First-principles data

## H:GaP(001)-2×2, reaction AsH3(g) + H* → AsH2* + H2(g) (exchange with a surface group; the molecule's H atom bonds to the surface group's H atom, and the rest of the molecule stays on the surface) at a surface P atom, one hydrogen atom per dimer, 1.18 nm² surface cell
RPBE//r2SCAN+rVV10 results
remark: not checked against measurements
activation energy from the adsorbed state: 1.35 eV
saddle-point energy relative to the separated reactants: 1.52 eV
reverse activation barrier measured from the adsorbed final state: 0.91 eV
ΔE‡_overall, largest rise from any state to a subsequent one, desorption step included: 1.52 eV

## 0.25 ML O(hcp)/Ru(0001)-(2×2), C atom (bonded to H and 2 O) of intact adsorbed HCOOH, surface coverage 0.99 nm⁻²
PBEsol ΔSCF on r2SCAN+rVV10 geometries results
C 1s BE (vs. E$_F$, one-point calibration to experiment): 287.34 eV

## the reaction CH2C* → CH2* + C* on Si-terminated HfSi(210) (axes b < c < a)
rev-vdW-DF2 results
TS bond distance of the cleaving C–C bond: 2.31 Å
magnitude of the imaginary vibrational wavenumber at the saddle point, slab kept rigid: 360 cm⁻¹
q$_{ads}$(TS), net Bader charge: -2.60 e
zero-point energy contribution to the forward activation barrier: -0.09 eV

## one Bi atom on substrate-free graphene with a hexagonal six-atom vacancy whose 6 undercoordinated edge atoms are exchanged for O, relaxed adsorbed position, 66 atoms per periodic cell of the sheet
r2SCAN+rVV10 results
Φ (atom side): 4.20 eV

## melt-quenched amorphous InGaZnO$_4$ (quench rate 3 K/ps), In atom (neighbours O at 2.02, 2.07, 2.12, 2.22 and 2.25 Å; nearest metal Ga at 3.07 Å; 2.33 Å from the defect) at an O vacancy (charge +2; the missing O was bonded to 3 In and 1 Zn; nearest metals In at 2.2 Å, In at 2.3 Å, In at 2.6 Å, Zn at 2.7 Å and Ga at 3.1 Å)
HSE06 on r2SCAN geometries results
remark: such values missed their lab check, which had only other elements; a learned potential made the glass
¹¹⁵In nuclear quadrupole coupling constant (C_Q): 101 MHz
EFG asymmetry parameter η: 0.66

## bare monoclinic HfO2(-111), F atom (in F5W; bonded to W; F-W 1.84 Å) of reacted WF6 (split into F5W (on Hf and O) and F (on Hf)), coverage 0.76 per nm²
HSE06 ΔSCF on r2SCAN+rVV10 geometries results
remark: not checked against measurements; other products may be lower
F 1s binding energy minus that of F bonded to W in gaseous WF$_6$: -3.39 eV

## Σ19(116) STGB with a [1$\bar{1}$0] tilt axis in bcc-W
PBEsol results
remark: the same calculation in r2SCAN missed its lab check
interfacial energy of the grain boundary: 2.633 J/m²

## α-quartz SiO2 in P3221, F on O's site next to Sn on Si's site, charge 0, spin 1/2, about C1 symmetry, nucleus: O with 1 Si at 1.59 Å and 1 Sn at 1.93 Å, 1.93 Å from the atom with the most spin
HSE06 results
oxygen-17 hyperfine interaction tensor eigenvalue closest to zero: -63.2 MHz
intermediate-magnitude principal value of the ¹⁷O hyperfine tensor: -63.5 MHz
largest-magnitude principal value of the ¹⁷O hyperfine tensor: -117 MHz
core spin-polarisation contribution to A$_{iso}$(¹⁷O): 13.3 MHz

## clean tungsten (110) versus OH-terminated amorphous SiO$_2$ (4.1 OH/nm²), initial uptake of HfCl4 after the inhibitor isopropanol (100 Pa; a full layer wherever it stays), precursor pressure at the surface 10 Pa
transition-state theory on r2SCAN+rVV10 (no better than guessing on published processes) results
remark: this method missed its lab check on sticking probabilities; first steps on ideal surfaces, not a film's selectivity; one patch of a glass that a learned potential made; the slab has a lower form; this approach missed its lab check on selectivity; uptake on SiO2 is rough; uptake on W(110) is rough
log10 of the uptake rate ratio of W(110) to SiO$_2$ at 150 °C: -10.0
log10 of the uptake rate ratio of W(110) to SiO$_2$ at 250 °C: -9.0
log10 of the uptake rate ratio of W(110) to SiO$_2$ at 350 °C: -9.0

## In in place of one Ir atom 0.6 Å below the Si-terminated IrSi(011) surface, axes b < a < c, In relaxes off the site
rev-vdW-DF2 results
remark: this method missed its lab check on pure metals; reference state: a whole plane shifted sideways, so it may depend on the slab's size
segregation energy ΔE$_{seg}$ referenced to a like site 3.5 Å beneath the surface (negative values favour this site): -1.48 eV

## amorphous Ta$_2$O$_5$ film surface with an areal OH density of 4.7/nm², reaction [C2H3O2]* + HfCl4 → Cl* + [C2H3O2]HfCl3* at a full inhibitor layer of acetic acid (bound by AcOH + OH* → C2H3O2* + H2O; 3.9 per nm²), less one molecule per cell,, 1.27 nm² supercell, gas pressure 10 Pa
transition-state theory on ωB97M-V//r2SCAN+rVV10 results
remark: not checked against measurements; from a constrained structure, not a true saddle; in the adsorbed product the ligand only bridges to the surface; one patch of a glass that a learned potential made; the product can fall back, so it assumes a further step that takes 1 s; the slab has a lower form; with estimated vibrations
log10 of net reaction events per site per second at 150 °C, disregarding competing reactions: -0.8
log10 of net reaction events per site per second at 250 °C, disregarding competing reactions: -0.6
log10 of net reaction events per site per second at 350 °C, disregarding competing reactions: -0.5

## N2 adsorbed on Ir(111) precovered with 13.6 F per nm², 1.03 nm² cell
rev-vdW-DF2 results
adsorbate net charge from Bader charge analysis: 0.08 e
adsorption-induced work function change: -0.29 eV
largest harmonic frequency of the adsorbed species: 2271 cm⁻¹

## amorphous mixed oxide of indium, gallium and zinc in the atomic proportions 2:1:3, O atom (bonded to 2 In and 1 Zn; to 2 In and 2 Zn without the defect; 2.37 Å from the defect) at an O vacancy (charge 0; the missing O was bonded to 1 In, 1 Ga and 2 Zn; nearest metals Zn at 1.7 Å, In at 1.7 Å, Ga at 2.0 Å, Zn at 2.4 Å and Zn at 3.5 Å)
r²SCAN results
remark: such values missed their lab check; a learned potential made the glass; it may ionize in a larger cell; includes a lasting rearrangement of the glass
¹⁷O quadrupole coupling constant (C_Q): 2.34 MHz
EFG asymmetry parameter η: 0.40

## aqueous conversion of [Mg(C3H2O4)(H2O)4] (octahedral, singlet, ligand bound by 2 carboxyl O) to [Mg(C3H2O4)(H2O)3] (trigonal bipyramidal, singlet, ligand bound by 2 carboxyl O), balanced by liquid water; ligand, in any protonation state: malonate
PBE0-D3(BJ)/SMD//B3LYP-D4 with no outer waters results
remark: not checked against measurements
standard Gibbs free energy change at 25 °C: 6.7 kJ mol⁻¹

## 3C-carborundum in F$\bar{4}$3m, No. 216, interstitial Mo atom
HSE06 results
remark: a lower state may be missing; a further charge may be stable; this method missed its lab check
maximum stable charge state, q$_{max}$: 3 e
q$_{min}$ (lowest stable charge state): 0.00 e

## wurtzite GaN with Ca on 16.7% of the cation sites and Ti on 16.7% of the cation sites, stress-free, one quasi-random Ga32Ca8Ti8N48 cell
PBEsol results
remark: not checked against measurements
open-circuit longitudinal sound velocity along the c axis: 6.87 km/s

## zinc-blende GeSi in F$\bar{4}$3m, No. 216, Mn-on-Ge substitution
HSE06 results
remark: this method missed its lab check
maximum stable charge state, q$_{max}$: 0.00 e

## IrAl in Pm$\bar{3}$m, No. 221, free-standing (110) nanofilm (thickness 0.64 nm), 3 layers of atoms, upper face decorated with ordered hydrogen adatoms (7.9 nm⁻²), J ∥ [001], T = 300 K
RPBE on rescaled r2SCAN geometries results
remark: not checked against measurements
ballistic conductance divided by width (G$_b$/W): 7.47 G₀/nm
area-normalized ballistic conductance: 0.900 ×10¹⁵ S/m²
specific ballistic conductance (G/A) divided by its bulk value: 2.61
σ/σ$_{bulk}$ (same constant τ): 1.99
ballistic conductance normalized to the clean-film value in the same crystallographic direction: 0.864

## the gas-phase dissociation Sn(nBu)Cl3⁻ → Sn(nBu)Cl2 + Cl⁻
ωB97M-V//ωB97X-D3(BJ) results
remark: not checked against measurements
E$_{diss}$ at 0 K: 1.93 eV

## inward diffusion of C at the Nb(110) surface, 1.6 C atoms/nm², from its most stable site on the surface to that up to 2.15 Å deep
rev-vdW-DF2 results
overall classical barrier height (ZPE excluded): 1.10 eV
zero-point energy (ZPE) contribution to the activation barrier: -0.03 eV
pre-exponential factor at 300 °C: 7.1e+12 s⁻¹

## amorphous ternary oxide containing indium and zinc in a mole ratio of 5 to 1, O atom (bonded to 4 In; 3.03 Å from the defect) (the lower in coupling of 2 such) at an O vacancy holding one H (charge +1; as H on metal; the missing O was bonded to 3 In and 1 Zn; nearest metals In at 2.0 Å, Zn at 2.5 Å, In at 2.6 Å, In at 2.8 Å and In at 3.0 Å)
r²SCAN results
remark: such values missed their lab check; a learned potential made the glass
¹⁷O quadrupole coupling constant (C_Q): 1.22 MHz
EFG asymmetry parameter η: 0.81

## gas-phase reaction of Ni(CO)$_3$ with HCl giving the oxidative-addition product NiHCl(CO)$_3$
ωB97X-D3(BJ) results
entropy of reaction at 298 K and 1 bar: -135.9 J/(mol K)
ΔZPVE from reactants to products: 6.3 kJ mol⁻¹

## bare Si(100), with buckled dimers (p(2×2)) versus methylated amorphous SiO2 (a model of SiOCH), with 2.8 Si-CH3 and 1.4 OH per nm², initial uptake of SiCl4 with no inhibitor, precursor pressure at the surface 10 Pa
transition-state theory on r2SCAN+rVV10 (no better than guessing on published processes) results
remark: this method missed its lab check on sticking probabilities; first steps on ideal surfaces, not a film's selectivity; one patch of a glass that a learned potential made; the slab may have a lower form; this approach missed its lab check on selectivity; uptake on bare Si may be too low
log10 S at 400 °C (S being the uptake rate on bare Si divided by that on SiOCH): 5.3
log10 S at 500 °C (S being the uptake rate on bare Si divided by that on SiOCH): 4.8
log10 S at 600 °C (S being the uptake rate on bare Si divided by that on SiOCH): 4.4

## SiCl$_3$F(ads) on TiSi$_2$(021) (C49 structure, Si termination, a < c < b)
optB88-vdW//rev-vdW-DF2 results
remark: the same calculation in rev-vdW-DF2 missed its lab check on binding energies
Gibbs free energy change on adsorption (harmonic) at 200 °C and 10 Pa: 0.76 eV
Gibbs free energy change on adsorption (harmonic) at 300 °C and 10 Pa: 1.00 eV
Gibbs free energy change on adsorption (harmonic) at 400 °C and 10 Pa: 1.23 eV